Simulation summary

crystal	space group	case	theory	remark	distance from the Ar atom to its nearest neighbour, Ti (charge +2) [Å]
rutile titanium dioxide	P4$_2$/mnm, #136	Ar interstitial defect	DFT (r2SCAN)	the guest may have taken a host atom's site	2.40